DFT results

Q: What does PET-OMat-S (machine-learned potential) give for TaMo in Pm3̄m?
A: The energy relative to the Cmmm order is -84.31 meV/atom.

Q: What does MEAM (force field) give for Fe₂Ni₅ in C2/m?
A: The volume is 11 Å³ per atom.